At the DFT-r2SCAN level, BaRu2SiP [I4mm] shows a volume of 20.2 Å³/atom.

According to RPA@PBEsol, Co3RuTa2 [R-3m, no. 166] (remark: doubtful: it includes the strain energy of another functional's geometry) has a formation energy of -0.15 eV/atom.

According to DFT-r2SCAN, ordered Sr0.5Ca0.5Ni4Sn2 [I422, no. 97] has a volume of 16.6 Å³/atom.

According to PBEsol+D3(BJ), MgSnBr6 [P312] has an elastic constant C33 of 63.07 GPa, an elastic constant C44 of 19.51 GPa, a Poisson's ratio (Hill average) of 0.293, a longitudinal speed of sound in a polycrystal of 3.594 km/s, a transverse speed of sound in a polycrystal of 1.944 km/s and an elastic Debye temperature of 216.3 K.